Simulation summary

When Ba2TiO4 (P21/c) is calculated with DD-PBE0, the calculated widest gap near the Fermi level is 6.732 eV and the calculated gap between filled and empty levels is 6.732 eV.

We ran r2SCAN meta-GGA on antimony replacing selenium (Sb_Se) (site 2 of 3) in Hf2Se3Te (Pm, monoclinic) (1/12 substitution) (remark: doubtful: it includes the strain energy of another functional's geometry) and found that its substitution energy is 2.74 eV.

When CuHf5Sb3 (P63/mcm, hexagonal) is calculated with HSE06 hybrid DFT, the density of states within about 0.4 eV of the Fermi level is 0.428 states/eV per atom.

We ran HSE06 hybrid DFT on the (010) surface plane of NbFeSr2O6 (P21/c, monoclinic) (d_slab = 8.3 Å) (remark: not the ground state) and found that its calculated band gap is 2.61 eV. In experiments on bulk NbFeSr2O6 (cubic double perovskite, Fm-3m), the band gap is 2.06 eV.

We ran mBEEF on the (110) surface of ZrV2Ru3 (P4/mmm) (6.3 Å film) (remark: doubtful: it includes the strain energy of another functional's geometry) and found that its surface energy is 2.48 J/m2.

We ran rev-vdW-DF2 on a nanosheet of Ta5Te2 (I4/mmm, tetragonal) (1-layer slab) and found that its density of states within about 0.2 eV of the Fermi level is 0.689 states/eV per atom.

When a nanosheet of PtS2Cl2 (C2/m, monoclinic) (4 monolayers) is calculated with vdW-DF2, the calculated smallest direct gap is 0.757 eV.

When tellurium replacing tin (Te_Sn) in LiNbO3-type SnZnO3 (R3c, rhombohedral) (1/8 substitution) is calculated with DFT-LDA (remark: doubtful: it includes the strain energy of another functional's geometry), the substitution energy is 2.82 eV.

When the (010) surface plane of SnZnY2 (P21/m, monoclinic) (d_slab = 6.3 Å) is calculated with BEEF-vdW, the calculated band gap is 0.00 eV.

When Sn2Zn2Ag4S2Te5I (P1, triclinic) (middle one of the dopant pairs) is calculated with MS0 (remark: doubtful: it includes the strain energy of another functional's geometry), the interaction energy of the pair (negative for attraction) is -0.185 eV.

We ran HSE06 hybrid DFT on Ga substituting for Zn in BeZnSi2P4 (I-4) (1 in 4) and found that its calculated widest gap near the Fermi level is 1.843 eV and its calculated gap between filled and empty levels is 0.000 eV.

We ran optB88-vdW on MnCN2 (R-3m) and found that its largest spin moment on one atom is 4.404 μB.

When PdZnIn4 (P4/mmm) is calculated with r2SCAN meta-GGA, the lattice constant a is 4.548 Å, the lattice constant c is 6.493 Å, the density is 7.804 g/cm³, the mean distance to the nearest neighbour is 2.780 Å and the shortest distance between two atoms is 2.774 Å.

We ran rev-vdW-DF2 on the (110) surface plane of Al4CuPdSc2 (Amm2, orthorhombic) (d_slab = 8.8 Å) (remark: doubtful: it includes the strain energy of another functional's geometry) and found that its surface energy is 1.95 J/m2.

We ran r2SCAN+D3(BJ) on InGa3Te10 (Cm) (remark: doubtful) and found that its hole mass (harmonic mean over directions) is 0.429 m_e.

When nitrogen replacing sulfur (N_S) in Cu2GeSSe2 (Cm, monoclinic) (1/6 substitution) is calculated with optB88-vdW (remark: doubtful: it includes the strain energy of another functional's geometry), the substitution energy is 1.37 eV.